1. gas-phase dissociative ionization e⁻ + ZnEt2(PMe3) → ZnEt2 + PMe3⁺ + 2 e⁻: r2SCAN-D4//ωB97X-D3(BJ) (remark: not checked against measurements) Eth (thermochemical, 0 K) 7.90 eV
2. freestanding (011)-oriented HfO₂ thin film 12 cation layers thick, cut from the ferroelectric orthorhombic Pca2_1 phase, polarization along c, per 37 Å² cell: 3 H₂O on each side, 1 H⁺ removed from the positive side and added to the negative side: r2SCAN+rVV10 (remark: not checked against measurements) distance between cation planes 7 and 8, counting from the positively polarised side 1.774 Å, distance between cation planes 8 and 9, counting from the positively polarised side 1.780 Å, distance between cation planes 9 and 10, counting from the positively polarised side 1.773 Å, distance between cation planes 10 and 11, counting from the positively polarised side 1.800 Å, distance between cation planes 11 and 12, counting from the positively polarised side 1.702 Å
3. the reaction N2* → 2 N* on Mo(110) precovered with 7.1 NH per nm², 1.12 nm² cell: r2SCAN+rVV10//rev-vdW-DF2 (remark: not checked against measurements; the layer has a lower arrangement that the search missed; the search may have missed a lower arrangement of the layer) surface reaction energy ΔE, each adsorbate in its own cell -2.29 eV
4. vitreous Al₂O₃, reaction Al-O + HF → Al-F + H-O of one molecule with one Al-O bond, one bond chosen for a low-lying TS, d(Al–O) = 1.85 Å, ∠Al–O–Al = 92° and 145° from this bond, 5 O on the attacked Al, 3 Al on the leaving O: r2SCAN on r2SCAN+rVV10 geometries (remark: barely checked against measurements; a learned potential made the glass; probably about 0.2 eV too low, to judge by coupled cluster on molecules; the search is unsure in glasses with a metal; the attacked bond doesn't fully break) energy of the activated complex relative to the free gas and the bare glass -0.30 eV, energy barrier relative to the most stable pre-reaction complex at the bond 0.05 eV